Computed values

crystal; symmetry; case; functional; mean atomic volume [Å3/atom]
AlMnPt2; I4/mmm; -; GGA-PBE; 14.8
C28P20S9; P3; no spin; r²SCAN+rVV10; 15.8
CsCuF6; R-3; -; r²SCAN; 16.4
Hf4Ir3; I-43d; -; GGA-PBE; 19.4